Calculated properties

Crystal	Space group	Method	Calculated fundamental band gap from G₀W₀ [eV]
Ta3CdBaTl3O14	R-3m, rhombohedral	G0W0 from r2SCAN	2.11